Computed values

Within PBE+D3(BJ), a bismuth-on-tungsten substitution in trigonal ordered W$_{0.5}$Mo$_{0.5}$S$_{1.5}$Se$_{0.5}$ (space group No. 156) (1 in 4) is found to have a calculated ε(lowest unoccupied) − ε(highest occupied) of 0.000 eV.